Formula, Symmetry, Theory, Remark, Result
LiCr(CO3)2, R-3, r²SCAN+U, the magnetic order is undecided, largest atomic magnetic moment 2.48 μB; magnetization 0.39 T; energy of the lowest non-ferromagnetic order relative to the ferromagnetic state 0.0 meV per magnetic atom
Fe2Co2Al7, C2/m, r2SCAN meta-GGA, -, largest atomic magnetic moment 2.00 μB; magnetization 0.40 T; absolute value of the spin polarization at EF 22 %; energy of the lowest non-ferromagnetic order relative to the ferromagnetic state 18 meV per magnetic atom